Simulation summary

NiF<sub>2</sub>* -> NiF* + F* on δ-Ni<sub>2</sub>Si(100) with Ni termination, in the b < a < c setting was studied in optB88-vdW//rev-vdW-DF2 (remark: this method puts whole depositions too far uphill; a pose with a barely broken bond is lower), where its energy of reaction with all species adsorbed separately equals -0.64 eV.
Mg<sub>Zr</sub> in monoclinic zirconia (charge state -1, total spin 1/2, approximate point group C1) was studied in PBEsol on HSE06 geometries (remark: this charge is never the stable one), where its summed spin population Σρ(Mg) equals 0.00 electrons, its summed spin population Σρ(O) equals 1.04 electrons and its summed spin population Σρ(Zr) equals -0.04 electrons.
The reaction SiMe3(NHSiMe3) → Si2C5H16N* + CH3* (SiMe3(NHSiMe3) = hexamethyldisilazane) on bare W(110) surface (in-plane cell area 1.13 nm²) was studied in r²SCAN+rVV10 (remark: this method missed its lab check on barriers), where its activation energy E<sub>a</sub> referenced to the adsorbed state equals 0.47 eV and its transition-state energy relative to the separated reactants equals -0.56 eV.
Within PBEsol ΔSCF on r²SCAN+rVV10 geometries, a Cl atom (bonded to Al and 2 Ru of the surface; one of 3 alike) of reacted Si2Cl6 (split into Cl3Si2 (on Ru) and 3 × Cl (on Al and Ru)) on bare, unpassivated (110) RuAl (surface coverage 1.00 nm⁻²) (remark: not checked against measurements; other products may be lower) is found to have a Cl 2p3/2 core-electron binding energy shift (ΔCEBE) relative to Cl bound to Si in an isolated Si<sub>2</sub>Cl<sub>6</sub> molecule once the adsorbate-free substrate's work function is added of -2.52 eV.
Within ωB97M-V//r²SCAN+rVV10, the reaction C6H12BO3* + H* → C6H13BO3 at a full inhibitor layer of pinacolborane (bound by HBpin + H* → BC6H12O2* + H2; 3.3 per nm²) on amorphous HfO<sub>2</sub> film surface with an areal OH density of 6.7/nm² (in-plane cell area 1.19 nm²) (remark: r2SCAN+rVV10 missed its lab check on layers' densities and losses; one patch of a glass that a learned potential made) is found to have an activation energy of 1.21 eV, an energy of reaction to the adsorbed products of 0.74 eV, an energy of reaction to the separated products of 2.40 eV and an energy required to desorb the gaseous product of 1.66 eV.
Within r²SCAN+rVV10, monoclinic (P21/c) ZrO2 with La on 6.25% of the cation sites, Gd on 6.25% of the cation sites and compensating vacancies on 3.12% of the O sites (stress-free, one quasi-random Zr28La2Gd2O62 cell) is found to have a mass density of 5.975 g/cc and an effective polar phonon wavenumber of 323 cm^-1.
Within HSE06 on r²SCAN geometries, an O vacancy holding one H (charge 0; with one electron trapped on metals) in amorphous Ga2O3 (remark: not checked against measurements; a learned potential made the glass; such forms are almost never the stable ones; some sites may ionize in a larger cell) is found to have an rms width of the whole ESR spectrum from In, Ga and H hyperfine splittings (mean of 23 sites) of 111.9 mT, a standard deviation σ of the entire electron paramagnetic resonance spectrum due to indium, gallium and hydrogen hyperfine splittings, smallest of 23 sites of 41.4 mT, a σ of the entire EPR pattern (In, Ga and H hfs), max of 23 sites of 191.5 mT and a 1σ spread among 23 sites in the standard deviation of the whole electron spin resonance pattern due to indium, gallium and hydrogen hyperfine splittings of 42.5 mT.
Within r²SCAN+rVV10, single Bi atom on free-standing monolayer 1H-MoTe<sub>2</sub> with a single Mo vacancy (at the top of the penetration barrier) is found to have an out-of-plane distance from the centre plane of the sheet of 1.85 Å, a q<sub>Bader</sub>(Bi) of 0.36 e, a Bi magnetic moment (Hirshfeld) of 0.60 Bohr magnetons, a net spin moment of 1 Bohr magnetons, a nearest-neighbour Bi–Te distance of 2.77 Å and a sheet deformation energy of 2.07 eV.
Within r²SCAN-D4//ωB97X-D3(BJ), the gas-phase reaction HF + SiH3OSiOSiH3 → SiHF(OSiH3)2 (second reactant: a molecular model of a twofold Si, which is a silylene; surface modeled: silica) (remark: not checked against measurements) is found to have an activation enthalpy at 298 K relative to the separated reactants on the singlet surface of 30.0 kJ mol⁻¹.
wurtzite-structure AlN with 33.3% of its cation sites occupied by Lu ((0001) film, ε<sub>xx</sub> = ε<sub>yy</sub> = +3%, single SQS cell (Al<sub>32</sub>Lu<sub>16</sub>N<sub>48</sub>)) was studied in DFT-LDA (remark: the same calculation in r2SCAN+rVV10 missed its lab check), where its electronic dielectric constant in the basal plane equals 5.48 and its ε<sub>∞</sub> parallel to c equals 5.77.
The etch reaction MgO(s) + 2 HCl(g) + 2 CO(g) → MgCl2(CO)2(g) + H2O(g) of MgO bulk (space group Fm-3m) was studied in rev-vdW-DF2//r²SCAN+rVV10 (remark: only r2SCAN+rVV10 has a lab check's verdict), where its overall ΔE per removed atom equals 0.48 eV.
Within r²SCAN ΔSCF on r²SCAN+rVV10 geometries, a Cl atom (bonded to Ga of the surface) of reacted SiHCl3 (split into Cl2HSi (on O) and Cl (on Ga)) on am-InGaZnO<sub>4</sub> with a surface OH concentration of 6.9 per nm² (surface coverage 0.86 nm⁻²) (remark: its lab check passed, but had no case like this; one small patch, and a learned potential made the glass; the surface is metastable, as it has a lower form; other products may be lower) is found to have a Cl 2p3/2 binding energy (referenced to the vacuum level of the adsorbate-free surface, calibrated to one measured line) of 203.52 eV.